Simulation summary

SnGeTe2, sheet | RPBE (remark: doubtful) | VBM depth below vacuum 3.92 eV
SnPt₂S₃Se₃ (Cm), 2D form, thickness 1 layer | DFT-LDA (remark: doubtful) | VBM depth below vacuum 5.69 eV
HfSSe, 2D form | HSE06 hybrid DFT | VBM depth below vacuum 6.13 eV
lead(II) fluoride (P2₁2₁2₁), (001) slab, 12.1 Å thick film | GGA-PBEsol | VBM depth below vacuum 6.44 eV
HfPtS₂Se₂ (Pm), 2D form, thickness 1 layer | DFT-LDA (remark: doubtful) | VBM depth below vacuum 5.92 eV
ordered Hf₀.₅Ti₀.₅O₂ (Pmn2₁), (100) slab, 3.9 Å thick film | GGA-PBEsol | VBM depth below vacuum 7.62 eV
diamond-cubic germanium, (111) slab, H-terminated 10.0 Å slab | GGA-PBEsol | VBM depth below vacuum 4.48 eV
strontium sulfite (P2₁/m), (010) slab, 10.5 Å thick film | r2SCAN meta-GGA | VBM depth below vacuum 5.98 eV
TiMoN2O2 (C2/m), (001) surface, 6.3 Å film | r2SCAN meta-GGA | VBM depth below vacuum 6.54 eV
titania(B) (C2/m), (100) slab, 11.7 Å thick film | HSE03 | VBM depth below vacuum 8.39 eV; vs observed: TiO2 (anatase, I41/amd): ionisation energy 7.3 eV (valence band maximum relative to vacuum)
ordered Ga₀.₅Al₀.₅As, (112̄0) thin film, t_film ≈ 8 Å, surface ∥ parent {110}_cubic, outermost As → Sb | DFT-LDA | VBM depth below vacuum 4.77 eV
tantala (C2/m), (001) slab, 13.8 Å thick film | GGA-PBEsol | VBM depth below vacuum 6.28 eV